compound	space group	method	computed band gap [eV]
LiTl2Bi	Fm-3m	r2SCAN meta-GGA	0.0